First-principles data

Calculations on Sb substituting for Bi in BaBi3 (Pm-3m) (1 in 24) with PBEsol (remark: doubtful) yield a mean density of states in a window of roughly ±0.4 eV centred on E_F of 0.540 states/eV per atom.